With revPBE, we obtain for hexagonal CrH an isotropic shear modulus of 155 GPa, an isotropic Young's modulus of 382 GPa, an isotropic Poisson's ratio of 0.234, an elastic constant C11 of 419 GPa, an elastic constant C12 of 160 GPa and an elastic constant C13 of 135 GPa.

With DFT-LDA, we obtain for rocksalt EuSe an isotropic shear modulus of 39.6 GPa, an isotropic Young's modulus of 96.7 GPa, an isotropic Poisson's ratio of 0.220, an elastic constant C11 of 159 GPa, an elastic constant C12 of 6.9 GPa and an elastic constant C13 of 6.9 GPa. In experiments on EuSe (Fm-3m), the C11 is 116 GPa (cubic, 77 K) and the C12 is 12 GPa (cubic, 77 K).